DFT results

Crystal  Space group  Case  Method  Remark  Result
cleavage of the Al–CH3CH(CH2)CH3 bond in adsorbed Al(CH3CH(CH2)CH3)Cl2, yielding AlCl2* + CH3CH(CH2)CH3*, on Al/Ni-terminated NiAl(110)  -  -  optB88-vdW//rev-vdW-DF2  the same calculation in rev-vdW-DF2 missed its lab check  activation barrier from the adsorbed reactant 0.75 eV; energy of the transition state relative to the gas-phase reactant -1.11 eV
low-cristobalite SiO2(101) with 4.9 single silanol groups per square nanometre  -  reaction O-Hf(NEt2)3* + O → O-Hf(NEt2)2(NEtCHMe)* + OH (hydrogen abstraction by a radical; following O-H* + Hf(NEt2)4 → O-Hf(NEt2)3* + HNEt2; the grafted Hf is bonded to one O and one OH of the surface), surface supercell of 1.63 nm²  RPBE//r2SCAN+rVV10  not checked against measurements  reaction energy (from the separated reactants to the separated products) -0.88 eV
clean Si(001)-(2×1)  -  reaction SnH4(g) → SnH3* + H* (dissociative adsorption) at the two atoms of one dimer (bare Ge and bare Ge), surface supercell of 2.36 nm²  transition-state theory on HSE06-D3(BJ)//r2SCAN+rVV10  r2SCAN+rVV10 missed its lab check on barriers  log10 of the rate of crossing the barrier in s⁻¹ (from the gas at 1 Torr, per free site, 800 °C) 4.5; log10 of the rate of crossing the barrier in s⁻¹ (from the gas at 1 Torr, per free site, 1000 °C) 4.2; log10 of the rate constant of crossing the barrier in s⁻¹ (from the adsorbed state, 400 °C) 10.7; log10 of the rate constant of crossing the barrier in s⁻¹ (from the adsorbed state, 600 °C) 11.0; log10 of the rate constant of crossing the barrier in s⁻¹ (from the adsorbed state, 800 °C) 11.2; log10 of the rate constant of crossing the barrier in s⁻¹ (from the adsorbed state, 1000 °C) 11.3
SnH2(OH)2⁺ → OH⁺ + SnH2(OH) (gas phase)  -  -  ωB97M-V//ωB97X-D3(BJ)  not checked against measurements  dissociation energy at 0 K 6.76 eV
gaseous RuH(CO)4⁻  -  singlet, anion of: tetracarbonylhydridoruthenium  ωB97X-D3(BJ)  -  zero-point energy 1.084 eV
BN  F-43m  slip by 1/6[11-2] on (111), in the glide set  r2SCAN  -  slip vector length 1.474 Å
H/4H-SiC(0001) at a coverage of one H on every surface Si site  -  etch step (*C)SiH3 + H(g) → *C• + SiH4(g) (H• breaking the last Si-C back bond, from the Si side; once the site has reacted with 2 H2), in-plane cell area of 0.98 nm²  transition-state theory on RPBE//r2SCAN+rVV10  r2SCAN+rVV10 missed its lab check on barriers; a lower path may exist; on the hexagonally stacked one of this polytype's two terraces; other bonds change too; semilocal DFT tends to lower or remove radicals' barriers  log10 of the rate of crossing the barrier in s⁻¹ (from the gas at 1 Torr, per free site, 25 °C) 3.9; log10 of the rate of crossing the barrier in s⁻¹ (from the gas at 1 Torr, per free site, 250 °C) 4.6; log10 of the rate of crossing the barrier in s⁻¹ (from the gas at 1 Torr, per free site, 600 °C) 5.0
gaseous [Al(OtBu)3]2  -  -  PBE0-D3(BJ)  -  dipole moment 0.01 D; HOMO energy -7.18 eV; theoretical HOMO-LUMO gap 6.90 eV; zero-point energy 1998.0 kJ/mol; standard entropy at 298 K 1003 J/(mol K); harmonic wavenumber of the strongest infrared band 3130 cm-1